Calculated properties

[r2SCAN] As4Sc5Se (I4/m): C11 = 193 GPa, C12 = 46.2 GPa, C13 = 34.0 GPa, C33 = 210 GPa, C44 = 51.1 GPa, C66 = 63.6 GPa
[r2SCAN] AlFe14V (Cmmm): ⟨V_Bader⟩(V) = 10.3 Å3, ⟨V_Bader⟩(Fe) = 12.3 Å3, ⟨V_Bader⟩(Al) = 7.8 Å3
[r2SCAN] BRhRu2Zr (P4/mmm): ⟨V_Bader⟩(Zr) = 12.7 Å3, ⟨V_Bader⟩(Ru) = 16.7 Å3, ⟨V_Bader⟩(Rh) = 16.7 Å3, ⟨V_Bader⟩(B) = 6.2 Å3
[r2SCAN] CaGe2IrLa (C2/m): color coordinate L* = 71, color coordinate a* = 1, CIELAB b* (+ yellow, − blue) = -2, chroma in the CIE L*a*b* colour space = 2